First-principles data

Compound  Case  Theory  Remark  Result
gas-phase dissociative electron attachment e⁻ + Sc(vinyl)Cl2 → ScCl2 + C2H3⁻  -  PBE0-D3(BJ)//ωB97X-D3(BJ)  not checked against measurements  reaction threshold energy from thermochemistry at 0 K 3.00 eV
(Li, Hf)-codoped w-GaN with Li on 8.33% and Hf on 16.7% of cation sites  relaxed lattice parameters and positions (zero stress), one Ga36Hf8Li4N48 SQS, no configurational averaging  r2SCAN+rVV10  this method missed its lab check  ε∞,⊥ 5.66; extraordinary component of the high-frequency dielectric tensor, E ∥ c 5.84